The point defect Vac<sub>Mn</sub><sup>0</sup> in As<sub>2</sub>CoKMn [No. 119] (pure-element reservoirs, 25-atom supercell) was studied in MACE-MPA-0 (machine-learned potential), where its E<sub>f</sub> equals 1.18 eV.

Within PBE, the point defect H<sub>i</sub><sup>0</sup> in Nb<sub>5</sub>Te<sub>4</sub> [No. 87] (27-atom simulation cell, Nb-rich chemical potentials) (remark: doubtful: it includes the strain energy of another functional's geometry) is found to have an E<sub>f</sub> of 0.04 eV.

Within PET-OMAD-S (machine-learned potential), a neutral In-on-Sc antisite (site 1 of 2) in YSc2InN4 [P2/m] (32-atom cell, from the pure elements) is found to have an E<sub>f</sub> of 4.69 eV.

Within PBEsol, the point defect Vac<sub>Ga</sub><sup>0</sup> in GaN<sub>2</sub>Sc [No. 59] (pure-element reservoirs, 32-atom supercell) (remark: doubtful: it includes the strain energy of another functional's geometry) is found to have an E<sub>f</sub> of 5.56 eV.

Within PBE, the point defect Ti<sub>Si</sub><sup>0</sup> (next to 4 Pd, 4 Si and 3 Ti) in PdSi<sub>2</sub>Ti [No. 31] (pure-element reservoirs, 32-atom supercell) (remark: doubtful: it includes the strain energy of another functional's geometry) is found to have an E<sub>f</sub> of -0.29 eV.

Within PBEsol, the point defect Ta<sub>i</sub><sup>0</sup> in LuO<sub>8</sub>ScTa<sub>2</sub> [No. 3] (pure-element reservoirs, 24-atom supercell) is found to have an E<sub>f</sub> of 3.95 eV.

Within r2SCAN, the point defect Vac<sub>O</sub><sup>0</sup> (site 2 of 4) in O<sub>7</sub>ScSi<sub>2</sub>Y [No. 5] (pure-element reservoirs, 33-atom supercell) is found to have an E<sub>f</sub> of 6.45 eV.

Within PBE, a neutral Al vacancy (site 3 of 3) in Al2O3 [R-3] (40-atom cell, Al-rich) is found to have an E<sub>f</sub> of 10.83 eV.